DFT results

the reaction BH3* + Br* → BH2* + HBr* on Mo(111) was studied in RPBE//rev-vdW-DF2 (remark: only an estimate, as no saddle converged), where its activation energy relative to the separately adsorbed reactants equals 2.39 eV.
Within rev-vdW-DF2, the conversion of adsorbed CHCHCHCHCHCHCHCH and adsorbed oxygen into adsorbed CHCHCHCHCHCHCCH and adsorbed OH on Cu(111) (remark: this method missed its lab check) is found to have an activation energy relative to the separately adsorbed reactants of 1.17 eV.
Within RPBE//rev-vdW-DF2, the reaction Ru(C2H5)Cp(CO)2* + H* → RuCp(CO)2* + C2H6* on Ru(0001) is found to have an activation energy relative to the separately adsorbed reactants of 1.14 eV.
the reaction Ir(MeCp)(chd)* + O* → Ir(chd)* + cyclo[C(CH3)(O)CHCHCHCH]* on Ir(111) (chd: 1,3-cyclohexadiene) was studied in RPBE//rev-vdW-DF2 (remark: the path may rise further; only an estimate, as no saddle converged), where its activation energy relative to the separately adsorbed reactants equals 0.90 eV.
Within rev-vdW-DF2, hydrogenation of the surface acac ligand to Hacac* by CH₃OH*, leaving CH₃O*, on Rh(111) (Hacac: acetylacetone (enol), acac: acetylacetonate) (remark: this method missed its lab check; a lower minimum lies just before the saddle) is found to have an activation energy relative to the separately adsorbed reactants of 0.21 eV.
the reaction TiCpCl3* + SiH3* → TiCpCl2* + SiH3Cl* on Si-terminated TiSi(210) (axes b < c < a) was studied in rev-vdW-DF2 (remark: this method missed its lab check), where its activation energy relative to the separately adsorbed reactants equals 0.23 eV.
the AlH(CH₃)₂F* + RhF₅* → Al(CH₃)₂F* + RhHF₅* step on the (110) surface of RhAl with mixed Al/Rh termination was studied in r²SCAN+rVV10//rev-vdW-DF2 (remark: the same calculation in rev-vdW-DF2 missed its lab check; a pose with a barely broken bond is lower; only an estimate, as no saddle converged; further bonds break past the saddle; the top lies below the separated reactants or products), where its activation energy relative to the separately adsorbed reactants equals 0.58 eV.
the reaction TaF2* + H* → TaF* + HF* on Al-terminated Al3Ta(110) was studied in optB88-vdW//rev-vdW-DF2 (remark: the same calculation in rev-vdW-DF2 missed its lab check; the saddle is only one stage's, and another may be higher; DFT didn't follow the whole path), where its activation energy relative to the separately adsorbed reactants equals 1.93 eV.
the reaction Co(tmeda)Cl2* + Si* → Co(tmeda)Cl* + SiCl* on Co/Si-terminated CoSi(100) precovered with 14.1 Si per nm² (1.56 nm² cell, tmeda: tetramethylethylenediamine) was studied in optB88-vdW//rev-vdW-DF2 (remark: the same calculation in rev-vdW-DF2 missed its lab check on clean surfaces' barriers; the surface itself rearranges; an adsorbed state may be short-lived), where its activation energy relative to the separately adsorbed reactants equals 0.47 eV.
the bimolecular surface reaction of WCl₆ and AlH₂ adsorbates to WCl₅ and AlH₂Cl adsorbates on the (110) face of tungsten was studied in RPBE//rev-vdW-DF2 (remark: only an estimate, as no saddle converged), where its activation energy relative to the separately adsorbed reactants equals 0.34 eV.
Within RPBE//rev-vdW-DF2, the reaction Ti(NH)Br3* + H* → Ti(NH)Br2* + HBr* on N/Ti-terminated TiN(100) (remark: freeing the products takes more than this barrier; a reactant or product has no intact minimum) is found to have an activation energy relative to the separately adsorbed reactants of 1.82 eV.
Si₂H₆_ads + Cl_ads → SiH₃SiH₂_ads + HCl_ads over PtSi(011) with Si termination (cell axes b < a < c) was studied in r²SCAN+rVV10//rev-vdW-DF2 (remark: the same calculation in rev-vdW-DF2 missed its lab check; only an estimate, as no saddle converged), where its activation energy relative to the separately adsorbed reactants equals 0.70 eV.
Within rev-vdW-DF2, the reaction Co(tmeda)Cl2* + H* → Co(tmeda)Cl* + HCl* on Al/Co-terminated CoAl(110) (tmeda: tetramethylethylenediamine) (remark: this method missed its lab check; only an estimate, as no saddle converged) is found to have an activation energy relative to the separately adsorbed reactants of 1.25 eV.
the reaction between Al(CH₃)₃ and Ni(tmeda)Cl₂ giving Al(CH₃)₃Cl and Ni(tmeda)Cl on the Al/Ni-terminated (110) facet of NiAl (all species adsorbed) (tmeda: tetramethylethylenediamine) was studied in RPBE//rev-vdW-DF2 (remark: close to its periodic image, so may depend on the cell's size; the path may rise further; only an estimate, as no saddle converged; further bonds break past the saddle), where its activation energy relative to the separately adsorbed reactants equals 0.80 eV.
the surface reaction H₂O(ads) + Cl(ads) → HCl(ads) + OH(ads) on Mo/N-terminated β-Mo₂N(001) was studied in r²SCAN+rVV10//rev-vdW-DF2 (remark: the same calculation in rev-vdW-DF2 missed its lab check; a lower minimum lies just before the saddle; the top lies below the separated reactants or products), where its activation energy relative to the separately adsorbed reactants equals 1.40 eV.
the step in which adsorbed N₂H₄ and adsorbed Cl react to give adsorbed NH₂NH and adsorbed HCl on Hf/N-terminated HfN(100) was studied in RPBE//rev-vdW-DF2 (remark: the program warned about an electronic state; freeing the products takes more than this barrier; probably too high; only an estimate, as no saddle converged; a reactant or product has no intact minimum), where its activation energy relative to the separately adsorbed reactants equals 1.76 eV.
Within optB88-vdW//rev-vdW-DF2, the NH₃* + Br* -> NH₂* + HBr* step on the Si-terminated TaSi₂(101̄2) slab (remark: the same calculation in rev-vdW-DF2 missed its lab check) is found to have an activation energy relative to the separately adsorbed reactants of 1.34 eV.
the reaction Si2H6* + Br* → SiH3SiH2* + HBr* on Si-terminated tetragonal WSi2(112) was studied in optB88-vdW//rev-vdW-DF2 (remark: the same calculation in rev-vdW-DF2 missed its lab check; a lower path, on which other bonds change too, may exist), where its activation energy relative to the separately adsorbed reactants equals 1.33 eV.
cyclo[C(CHCH)CHCHCHCH]* + O* → cyclo[C(CHC)CHCHCHCH]* + OH* on Co(0001) was studied in r²SCAN+rVV10//rev-vdW-DF2 (remark: the same calculation in rev-vdW-DF2 missed its lab check; its magnetic state may differ from rev-vdW-DF2's; close to its periodic image, so may depend on the cell's size), where its activation energy relative to the separately adsorbed reactants equals 1.22 eV.
Within optB88-vdW//rev-vdW-DF2, the reaction H2O* + O* → 2 OH* on Sc/Si-terminated ScSi(010) (axes c < a < b) (remark: the same calculation in rev-vdW-DF2 missed its lab check; the program warned about an electronic state; a lower minimum lies just before the saddle; the top lies below the separated reactants or products) is found to have an activation energy relative to the separately adsorbed reactants of -0.24 eV.
the reaction Al(CH3CH(CH2)CH3)3* + Ti(N(CH3)2)2Cl2* → Al(CH3CH(CH2)CH3)3Cl* + Ti(N(CH3)2)2Cl* on Al-terminated Al3Ti(110) was studied in r²SCAN+rVV10//rev-vdW-DF2 (remark: the same calculation in rev-vdW-DF2 missed its lab check), where its activation energy relative to the separately adsorbed reactants equals 0.67 eV.
Within optB88-vdW//rev-vdW-DF2, the reaction RuCl2(CO)3* + Si* → RuCl(CO)3* + SiCl* on Ru/Si-terminated CsCl-type RuSi(110) (remark: the same calculation in rev-vdW-DF2 missed its lab check) is found to have an activation energy relative to the separately adsorbed reactants of 0.37 eV.
the reaction TaBr2* + H* → TaBr* + HBr* on N-terminated ε-TaN(10-11) was studied in r²SCAN+rVV10//rev-vdW-DF2 (remark: the same calculation in rev-vdW-DF2 missed its lab check; only an estimate, as no saddle converged), where its activation energy relative to the separately adsorbed reactants equals 3.29 eV.
the reaction NiCp2* + H* → Ni(Cp)* + CpH* on Si-terminated NiSi2(111) was studied in RPBE//rev-vdW-DF2 (remark: the path may rise further; only an estimate, as no saddle converged), where its activation energy relative to the separately adsorbed reactants equals 0.61 eV.